DFT results

crystal	system	functional	remark	result
bare (100) surface of TiN	ordered monolayer of the carboxylic acid C9H18O2 (R-COOH → RCOO* + ½ H2, R = octyl), 3.2 molecules/nm², 2 per cell	BEEF-vdW on rev-vdW-DF2 geometries	this kind of calculation missed its lab check; such changes were mostly too negative	change in work function on coating 0.28 eV
pristine Cu(111)	ordered monolayer of the alkyne C20H38 (R-C≡CH → RCC* + ½ H2, R = octadecyl), 3.64 molecules/nm², 1 per cell	BEEF-vdW on rev-vdW-DF2 geometries	this kind of calculation missed its lab check; such changes were mostly too negative	change in work function on coating -1.65 eV
pristine W(110)	ordered monolayer of the amine C4H11N (R-NH2 → RNH2*, R = butyl), 3.54 molecules/nm², 1 per cell	r²SCAN+rVV10 on rev-vdW-DF2 geometries	this kind of calculation missed its lab check; such changes were mostly too negative	change in work function on coating -2.69 eV
bare Cu2O(111)	ordered monolayer of the alcohol C12H26O (R-OH → RO* + H*, R = dodecyl, H* on a surface anion), 3.23 molecules per nm², 1 per cell	r²SCAN+rVV10 on rev-vdW-DF2 geometries	this kind of calculation missed its lab check; such changes were mostly too negative; a non-stoichiometric surface may be more stable; protons moved, so the layer isn't quite the equation's product; includes a rearrangement of the surface	change in work function on coating (the step in the vacuum level, with no band bending) -1.98 eV
pristine Mo(110)	ordered monolayer of the phosphonic acid C8H19O3P (R-PO(OH)2 → RPO3H* + ½ H2, R = octyl), 3.58 molecules/nm², 1 per cell	optB88-vdW on rev-vdW-DF2 geometries	this kind of calculation missed its lab check; such changes were mostly too negative; noisy by about 0.05 eV	change in work function on coating -1.78 eV
pristine (-111) facet of monoclinic-phase HfO2	ordered monolayer of the thiol C6HF5S (R-SH → RS* + H*, R = pentafluorophenyl, H* on a surface anion), 3.44 molecules/nm², 3 per cell	BEEF-vdW on rev-vdW-DF2 geometries	this kind of calculation missed its lab check; such changes were mostly too negative	change in work function on coating (the step in the vacuum level, with no band bending) 1.01 eV
bare anatase TiO2(101)	ordered monolayer of the sulfonic acid C12H26O3S (R-SO3H → RSO3* + H*, R = dodecyl, H* on a surface anion), 5.17 molecules per nm², 2 per cell	BEEF-vdW on rev-vdW-DF2 geometries	this kind of calculation missed its lab check; such changes were mostly too negative	change in work function on coating (the step in the vacuum level, with no band bending) -0.79 eV
bare wurtzite ZnO(10-10)	ordered monolayer of the thiol C4H10S (R-SH → RS* + H*, R = butyl, H* on a surface anion), 4.47 molecules/nm², 3 per cell	r²SCAN+rVV10 on rev-vdW-DF2 geometries	this kind of calculation missed its lab check; such changes were mostly too negative	change in work function on coating (the step in the vacuum level, with no band bending) -0.63 eV
pristine Co(0001)	ordered monolayer of the phosphonic acid C11H25O3P (R-PO(OH)2 → RPO3H* + ½ H2, R = undecyl), 3.17 molecules/nm², 1 per cell	rev-vdW-DF2	this kind of calculation missed its lab check; such changes were mostly too negative	change in work function on coating -1.02 eV
pristine Ru(0001)	ordered monolayer of the amine C6H7N (R-NH2 → RNH2*, R = phenyl), 3.97 molecules/nm², 2 per cell	r²SCAN+rVV10 on rev-vdW-DF2 geometries	this kind of calculation missed its lab check; such changes were mostly too negative	change in work function on coating -2.32 eV
bare α-Al2O3(0001)	ordered monolayer of the thiol C11H24OS (R-SH → RS* + H*, R = 11-hydroxyundecyl, H* on a surface anion), 5.11 molecules per nm², 1 per cell	optB88-vdW on rev-vdW-DF2 geometries	this kind of calculation missed its lab check; such changes were mostly too negative	change in work function on coating (the step in the vacuum level, with no band bending) 0.92 eV
α-quartz SiO2(0001) surface with a geminal silanol density of 9.7 nm⁻²	ordered monolayer of the silanetriol C4H12O3Si (O-H* + R-Si(OH)3 → O-Si(OH)2R* + H2O, R = butyl), 3.25 molecules/nm², 2 per cell	optB88-vdW on rev-vdW-DF2 geometries	this kind of calculation missed its lab check; such changes were mostly too negative; the silanes aren't cross-linked; includes a rearrangement of the surface	change in work function on coating (the step in the vacuum level, with no band bending) -0.31 eV
pristine Ag(111)	ordered monolayer of the phosphonic acid C8H19O3P (R-PO(OH)2 → RPO3H* + ½ H2, R = octyl), 3.97 molecules/nm², 2 per cell	optB88-vdW on rev-vdW-DF2 geometries	this kind of calculation missed its lab check; such changes were mostly too negative; noisy by about 0.05 eV	change in work function on coating -0.52 eV
bare Au(111)	ordered monolayer of the thiol C11H25NS (R-SH → RS* + ½ H2, R = 11-aminoundecyl), 4.58 molecules per nm², 1 per cell	BEEF-vdW on rev-vdW-DF2 geometries	this kind of calculation missed its lab check; without the metal adatoms that real thiolates bind; such changes were mostly too negative; without the herringbone reconstruction	change in work function on coating -1.72 eV